Calculated properties

Task: estimate the r2SCAN on r2SCAN+rVV10 geometries result for a polar o-phase (Pca21) Hf0.5Zr0.5O2 (011) film with 4 layers of metal ions and vacuum on both sides (polar axis: c, ordering: alternate Hf and Zr planes, cell area: 37 Å², adsorbed per face: 3 H2O/cell, positive-to-negative face transfer: 1 H⁺/cell) (remark: not checked against measurements).
Answer: surface formation energy (mean of both faces, relative to the crystal and free H2O at 0 K) -0.17 J/m² and ΔE vs. bulk m-phase (P21/c) and free H2O at 0 K -46.0 meV per cation